- Nb6Mo5Ru (space group Immm), (001) surface, 6.8 Å film: PBEsol D(E) averaged from about 0.2 eV below to about 0.2 eV above E_F 1.249 states/eV per atom
- monoclinic Ir₃Cu₄Al₃ (space group P2/m, monoclinic), (100) slab, film thickness 11.3 Å: vdW-DF-C09 D(E) averaged from about 0.2 eV below to about 0.2 eV above E_F 0.454 states/eV per atom
- RhPdAs (space group P-62m), (10-10) surface, 11.1 Å film: r²SCAN+D3(BJ) D(E) averaged from about 0.2 eV below to about 0.2 eV above E_F 0.377 states/eV per atom
- Co3Pt3Ni2 (space group Immm), (100) surface, 7.3 Å film: HSE06 D(E) averaged from about 0.2 eV below to about 0.2 eV above E_F 0.281 states/eV per atom, electron spin polarization in an energy window around E_F -19.99 %, maximum site-projected spin moment 2.366 μB
- tetragonal Ta₃Mn (space group P4/mmm, tetragonal), (110) slab, film thickness 6.6 Å: r2SCAN D(E) averaged from about 0.2 eV below to about 0.2 eV above E_F 1.279 states/eV per atom
- tetragonal YRhNiB₂C (space group I4̄m2, tetragonal): LDA D(E) averaged from about 0.2 eV below to about 0.2 eV above E_F 0.213 states/eV per atom
- hexagonal Mg₃RuPd₂Sn₃ (space group P6̄2m, hexagonal), (101̄0) slab, film thickness 13.1 Å: HISS D(E) averaged from about 0.2 eV below to about 0.2 eV above E_F 0.413 states/eV per atom
- Ti₂Pd, (101) film, ~12 Å thick, outermost Ti replaced by Bi: r2SCAN D(E) averaged from about 0.2 eV below to about 0.2 eV above E_F 0.725 states/eV per atom
- hexagonal Sc₆AgTe₂ (space group P6̄2m, hexagonal), (101̄0) slab, film thickness 13.5 Å: PBEsol D(E) averaged from about 0.2 eV below to about 0.2 eV above E_F 1.302 states/eV per atom
- Hf2Au3 (space group P4/nmm), (001) surface, 14.9 Å film: LDA D(E) averaged from about 0.2 eV below to about 0.2 eV above E_F 1.118 states/eV per atom
- tetragonal TaAu₄ (space group I4/mmm, tetragonal), (110) slab, film thickness 6.2 Å: r²SCAN+D3(BJ) D(E) averaged from about 0.2 eV below to about 0.2 eV above E_F 0.475 states/eV per atom
- tetragonal SrRu₂SiP (space group I4mm, tetragonal), (100) slab, film thickness 4.1 Å: HSE06 D(E) averaged from about 0.2 eV below to about 0.2 eV above E_F 0.426 states/eV per atom